Task: estimate the DFT-HSE06 result for CsRbTeF4Br2 (space group I-4m2).
Answer: energy of formation -2.1 eV/atom